[r2SCAN+rVV10] Sc2OBr2 (#12): effective mass of electrons in the layer plane = 2.7 m_e, m*_DOS (electrons) = 2.9 m_e, electron effective density of states (Nc) at 300 K = 1.2e+20 cm^-3, CB1–CB2 separation within the CBM spin channel = 0.03 eV, energy distance to the bottom of the conduction band of opposite spin = 0.08 eV, m_h = 2.3 m_e
[r2SCAN] Rh5AuIn4 (P4/mmm): Rh-4d N(E_F) per eV per Rh atom = 0.57, Au-5d N(E_F) per eV per Au atom = 0.22, In-5s N(E_F) per eV per In atom = 0.010, In-5p N(E_F) per eV per In atom = 0.12
[r2SCAN] BaCuO2Cl (Cmcm): volume = 20.6 Å^3/atom
[r2SCAN] SrAu4Ga4 (#137): volume = 20.2 Å^3/atom